Calculated properties

| crystal | symmetry | system | method | remark | result |
|---|---|---|---|---|---|
| TiSi4C5 | R3m, No. 160 | - | DFT-LDA | - | electron effective mass 1.07 m₀ |
| Al5Nb | R-3c, No. 167 | - | DFT (PBEsol) | - | electronic DOS in a window of about ±0.4 eV centered on the Fermi energy 0.295 states/eV per atom |
| HfTa2TiSi4 | R3m | - | vdW-DF-cx | - | electronic DOS in a window of about ±0.2 eV centered on the Fermi energy 0.589 states/eV per atom |
| NbTiBa2O6 | P4/mmm, No. 123 | at 5 GPa | DFT (PBEsol) | - | volume change -2.569 % |
| MoTe2 | - | 2D form | HSE06 hybrid DFT | - | conduction band minimum below the vacuum level 3.7 eV |
| Pd2SrAs2 | I4/mmm, No. 139 | biaxially strained by +2% in the (001) plane | r2SCAN meta-GGA | doubtful: the k-mesh, or the interpolation on it, may be too coarse | electronic DOS in a window of about ±0.2 eV centered on the Fermi energy 0.389 states/eV per atom |
| TaMo3C4 | Pm-3m | - | AM05 | - | ΔH_f -0.1 eV per atom |
| LuLaSe3 | C2/m, No. 12 | - | MACE-MPA-0 (machine-learned potential) | doubtful: it relaxed to a cell whose proportions differ from the given one's by over 8%; without LO-TO splitting | highest-frequency Γ mode without LO–TO splitting 181 cm^-1 |